DFT results

[WC] Zr5GeN8 in I-4 (remark: doubtful: it includes the strain energy of another functional's geometry): enthalpy of mixing ΔH_mix from the I-43d end members Zr3N4 and Ge3N4 = 160.0 meV atom⁻¹